Q: What does DFT (r2SCAN) give for Pt at the Mo(110)/TiN(001) coincidence interface (areal solute density 1/0.84 nm⁻², commensurate 12:10 surface cells, θ = 26.2°, ε(TiN) = -1.9%, -4.1%) (remark: not checked against measurements; an idealized interface, with no sites tried inside the TiN)?
A: The segregation energy at the most stable site, relative to a substitutional site in bulk Mo (negative = favorable segregation) is -1.19 eV.

Task: estimate the r²SCAN with half a core hole result for an O atom (neighbours Ga at 1.90 Å (which has 4 O), Zn at 1.96 Å (4 O), Zn at 1.98 Å (4 O), Zn at 2.36 Å (5 O)) in Ga-Zn-O in the amorphous phase (Ga:Zn at. ratio 1:5) (no defects, quench #4, broadening = 1 eV, energy calibrated to expt. ZnO peak) (remark: not checked against measurements; a learned potential made the glass).
Answer: O K-edge XAS peak cross-section (1st of 2 peaks) 1.30 Mb and O K-edge XANES peak height (absolute cross section, 2nd of 2 peaks) 0.54 Mb

Task: estimate the harmonic transition-state theory on rev-vdW-DF2 result for the surface reaction SiHCl3(ad) → SiCl3(ad) + H(ad) on the Si termination of tetragonal MoSi2(112) in the presence of preadsorbed Si (16.9 atoms per nm²) (periodic surface cell of 1.24 square nanometres) (remark: this method missed its lab check on clean surfaces' barriers; the surface itself rearranges; the layer rearranges into a lower form than its reference; the layer has a lower arrangement that the search missed; counts from the reactant's rearranged layer; may be too fast, as any rise to the separated fragments isn't counted).
Answer: log₁₀ of the forward rate constant kf (s⁻¹) at 200 °C 9.2, log₁₀ of the forward rate constant kf (s⁻¹) at 300 °C 9.8 and log₁₀ of the forward rate constant kf (s⁻¹) at 400 °C 10.2

Q: What does DFT-PBEsol give for P substituting for Si at the coincidence interface of Si-terminated CoSi2(111) with Si-terminated 3C-SiC(111) (one solute atom per 1.10 nm², matched at 9:13 surface cells, rotated by 13.9°, SiC strained by 1.5% and 1.5%) (remark: the same calculation in r2SCAN missed its lab check; an idealized interface, with no sites tried inside the SiC)?
A: The Rice-Wang change in work of separation per solute atom, solute on the CoSi2 fracture surface (negative if embrittling) is -0.19 eV.

Task: estimate the HSE06 on r²SCAN geometries result for interstitial Na at the Lomer edge dislocation in Ge (Fd-3m) (Burgers vector 1/2⟨110⟩, line along ⟨110⟩, glide plane (001), core structure: 5/7 ring, one defect per 16.1 Å of line) (remark: not checked against measurements; an electronic state is unsure; the crystal between the cell's cores is strongly sheared).
Answer: most stable charge state at the dislocation core with the Fermi level 12% of the way up the gap 1 e and thermodynamically stable defect charge state in bulk, EF at 12% of the band gap above the VBM 1 e

Task: estimate the harmonic transition-state theory on optB88-vdW//rev-vdW-DF2 result for the reaction H2* → 2 H* on Al-terminated Al3Ta(110) precovered with 17.2 Al per nm² (1.4 nm² cell) (remark: the same calculation in rev-vdW-DF2 missed its lab check on clean surfaces' barriers; a stray imaginary mode, so a lower structure may lie near).
Answer: log₁₀ of the forward rate constant kf (s⁻¹) at 200 °C -1.5, log₁₀ of the forward rate constant kf (s⁻¹) at 300 °C 0.4 and log₁₀ of the forward rate constant kf (s⁻¹) at 400 °C 1.8

Task: estimate the TASK on r²SCAN geometries result for Te-site-doped CdTe (F-43m) with 2.3×10²⁰ Cl atoms per cm³ (1.56% of that sublattice) (periodically repeated neutral impurity, at the pure host's r2SCAN+rVV10 lattice constants, SOC not included) (remark: not checked against measurements).
Answer: electron–dopant scattering potential (rms matrix element × cell volume) for states 0.42 Å⁻¹ apart and 0.82 eV from the band edge 230 eV Å³

Task: estimate the r²SCAN+rVV10 with HSE06 band edges result for the Cl_Sb defect in tetragonal gallium aluminum antimonide (GaAlSb2) (P-4m2) (ordered alloy, chemical potentials referenced to the elemental phases) (remark: not checked against measurements).
Answer: ΔHf (EF = E_VBM + Eg/2) 0.34 eV and most stable charge state with the Fermi level at midgap 2 e

Task: estimate the ωB97M-V/C-PCM//B3LYP-D4 result for Si–N bond cleavage by F⁻ in the silicon nitride cluster model SiF3-NHSiH3 in aqueous solution (associative pathway, 2 additional explicit waters, etchant concentration 1 mol/L) (remark: this method missed its lab check).
Answer: Gibbs free energy of association of the separated reactants into the reactant complex at 25 °C 17.0 kJ mol⁻¹, activation free energy from the separated reactants to the first transition state (Si–F bond formation) at 25 °C 17.2 kJ mol⁻¹, relative free energy ΔG of the adduct IM1 at 25 °C (separated reactants taken as zero) -51.0 kJ mol⁻¹, ΔG(IM2) relative to isolated reactants (adduct, T = 25 °C) -16.8 kJ mol⁻¹, G(TS3, 2 H transfers) − ΣG(isolated reactants) at 25 °C -1.4 kJ mol⁻¹ and relative Gibbs energy of intermediate 3 (adduct, 25 °C, separated reactants = 0) -71.8 kJ mol⁻¹

Task: estimate the PBEsol on HSE06 geometries result for the Cr_Ga defect in gallium arsenide (GaAs) (charge -1, spin 2, about Cs symmetry, nucleus: Ga with 4 As at 2.43 to 2.47 Å, 3.99 Å from the atom with the most spin, mean of 2 alike) (remark: the isotropic part lacks core polarization).
Answer: A_iso(⁶⁹Ga) 46.4 MHz and dipolar hyperfine coupling T(⁶⁹Ga) (A∥ = A_iso + 2T) 0.53 MHz

Task: estimate the r²SCAN on r²SCAN+rVV10 geometries result for a Cl atom (in CH3AlCl; bonded to Al, and to Si of the surface) of reacted AlMe2Cl (split into CH3AlCl (on Ge and Si) and CH3 (on Si)) on clean Si0.5Ge0.5(100)-p(2×2) with buckled dimers (surface concentration Γ = 0.82 nm⁻²) (remark: one random arrangement of the alloy; other products may be lower).
Answer: ground-state q_Bader(Cl) -0.79 e, QTAIM charge of Cl in the presence of the core hole, including the hole's charge -0.08 e and adsorbate's uptake of Bader electrons in response to core ionisation (overstates the charge transfer) 0.35

Q: What does ωB97M-V/SMD//B3LYP-D4 give for the first transition state in the aqueous oxidation of the Si-Ge bond of Si(GeH3)3-GeH3 (a cluster model of SiGe) by H2O2 with F⁻ (3 further explicit waters, etchant at 1 mol/L, its parts already together, multistep oxidation; at this point: Si-O forms and 2 H transfers)?
A: The Wiberg bond index of the Si–Ge bond to the leaving group is 0.97, the intrinsic atomic orbital (IAO) charge on the Si center is 0.18 e, the q_IAO(leaving Ge) is 0.24 e and the WBI of the forming Si–O bond is 0.17.